Computed values

When a surface N atom (bonded to H and Si, and to Si of the adsorbate; donating an H bond to N; level with the adsorbate-free surface's top heavy atom) beside the adsorbed product of the step N-SiH2(NEt2)* + H → N-SiH2(NEtCHMe)* + H2 (earlier: SiH2(NEt2)2 binds at N-H and loses NEt2 as HNEt2) on (0001) face of beta-Si3N4 bearing 6.0 NH2 and 6.0 NH species per square nanometre (surface concentration Γ = 0.67 nm⁻²) is calculated with r2SCAN ΔSCF on r2SCAN+rVV10 geometries (remark: its lab check passed, but had no case like this; the product may have lower forms), the N 1s core-electron binding energy (CEBE) from the adsorbate-free substrate's vacuum level on a scale anchored to one measured line is 401.44 eV, the EB(N 1s) − EB(substrate N 1s) is 1.02 eV, the initial-state N 1s chemical shift referenced to the substrate signal is 0.60 eV and the final-state contribution to the N 1s core-level shift relative to the substrate peak is 0.42 eV.
We ran PBEsol ΔSCF on r2SCAN+rVV10 geometries on an N atom (in C4H12NO3Si; bonded to 2 C and Si; accepting an H bond from O) of the adsorbed product of the step O-SiMe2(NMe2)* + O3 → O-SiMe2(NMeCH2-OOOH)* (earlier: SiMe2(NMe2)2 binds at O-H and loses NMe2 as HNMe2) on α-cristobalite SiO2(101) with 4.9 single silanols per nm² (coverage 0.61 per nm²) (remark: its lab check passed, but had no case like this; the product may have lower forms) and found that its N 1s core-electron binding energy (CEBE) from the adsorbate-free substrate's vacuum level on a scale anchored to one measured line is 404.87 eV.
When an N atom (in C9H17HfN2; bonded to 2 C and Hf, and to Ti of the surface; one of 2 alike) of the adsorbed product of the step HfCp(NMe2)3 → Hf(C5H5)(NMe2)2* + NMe2* on bare, unpassivated (100) TiN (surface concentration Γ = 0.86 nm⁻²) is calculated with r2SCAN ΔSCF on r2SCAN+rVV10 geometries (remark: its lab check passed, but had no case like this; the program warned about the relaxation's electronic state; the product may have lower forms; the hole is probably overscreened in this small cell), the N 1s XPS peak position on a Fermi-referenced binding-energy scale calibrated with one measured line is 399.24 eV, the EB(N 1s) − EB(substrate N 1s) is 2.02 eV and the final-state contribution to the N 1s core-level shift relative to the substrate peak is 1.08 eV.
We ran RPBE ΔSCF on r2SCAN+rVV10 geometries on an N atom (bonded to 2 C and Hf; one of 2 alike) of intact adsorbed Hf(NMe2)4 on Ru(0001)-(2×2) with 0.25 ML of O in hcp sites (surface concentration Γ = 0.99 nm⁻²) (remark: its lab check passed, but had no case like this) and found that its N 1s XPS peak position on a Fermi-referenced binding-energy scale calibrated with one measured line is 397.63 eV.
We ran PBEsol ΔSCF on r2SCAN+rVV10 geometries on a surface N atom (bonded to 3 H and Al; donating an H bond to Cl, donating 2 H bonds to N; 0.1 Å below the adsorbate-free surface's top heavy atom) beside reacted HCl (split into Cl (with no bond to the surface) and H (on N)) on AlN(0001) with 75% NH2 and 25% NH3 on the top-layer Al sites (surface concentration Γ = 1.00 nm⁻²) (remark: its lab check passed, but had no case like this; the slab has an unscreened polarization field; the slab's own field lowers the top's lines by roughly 0.55 eV against the substrate's; other products may be lower) and found that its N 1s core-electron binding energy (CEBE) from the adsorbate-free substrate's vacuum level on a scale anchored to one measured line is 402.88 eV and its EB(N 1s) − EB(substrate N 1s) is 2.04 eV.
We ran r2SCAN ΔSCF on r2SCAN+rVV10 geometries on an N atom (bonded to 2 C and Si; one of 2 alike) of intact adsorbed SiH(NMe2)3 on Al2O3 (amorphous, 7.2 surface OH per nm²) (surface concentration Γ = 0.90 nm⁻²) (remark: its lab check passed, but had no case like this; one small patch, and a learned potential made the glass; the surface is metastable, as it has a lower form) and found that its N 1s core-electron binding energy (CEBE) from the adsorbate-free substrate's vacuum level on a scale anchored to one measured line is 404.42 eV.
We ran HSE06 ΔSCF on r2SCAN+rVV10 geometries on an N atom (in C6H16HfN2; bonded to 2 C and Hf; one of 2 alike) of the adsorbed product of the step O-H* + O-Hf(NEtMe)3* → (O)2Hf(NEtMe)2* + HNEtMe (earlier: Hf(NEtMe)4 binds at O-H and loses NEtMe as HNEtMe) on hydroxylated hexagonal La2O3(0001) (10.0 OH/nm²) (surface concentration Γ = 0.83 nm⁻²) (remark: its lab check passed, but had no case like this; one of several forms of this termination; the surface is metastable, as it has a lower form; the product may have lower forms; a little less sure, as it converged slowly) and found that its N 1s core-electron binding energy (CEBE) from the adsorbate-free substrate's vacuum level on a scale anchored to one measured line is 401.02 eV.
When an N atom (bonded to 2 C and Ti; one of 4 alike) of gaseous tetrakis(diethylamido)titanium (Ti(NEt2)4) (molecule in isolation) is calculated with RPBE ΔSCF on r2SCAN+rVV10 geometries, the N 1s ionization potential (IP, relative to vacuum, aligned to one experimental line) is 402.34 eV and the N 1s XPS peak shift in binding energy, referenced to N with 3 bonded H neighbours in NH3 vapour is -3.18 eV.
When an N atom (in C4H13N2Si; bonded to 2 C and Si) of reacted SiH(NMe2)3 (split into C4H13N2Si (on Si) and C2H6N (on Si)) on clean Si(100)-p(2×2) with buckled dimers (surface concentration Γ = 0.85 nm⁻²) is calculated with HSE06 ΔSCF on r2SCAN+rVV10 geometries (remark: its lab check passed, but had no case like this; other products may be lower), the N 1s core-electron binding energy (CEBE) from the adsorbate-free substrate's vacuum level on a scale anchored to one measured line is 404.22 eV.
When an N atom (bonded to 2 C and Sn, and to Zn of the surface) of intact adsorbed Sn(NMe2)4 on pristine surface of amorphous InGaZnO4 (surface concentration Γ = 0.86 nm⁻²) is calculated with HSE06 ΔSCF on r2SCAN+rVV10 geometries (remark: its lab check passed, but had no case like this; one small patch, and a learned potential made the glass), the N 1s core-electron binding energy (CEBE) from the adsorbate-free substrate's vacuum level on a scale anchored to one measured line is 404.80 eV.